First-principles data

BrF5Y2 in P2_1/c, monoclinic by GLLB-SC => calculated minimum direct gap minus fundamental gap from GLLB-SC 0.00 eV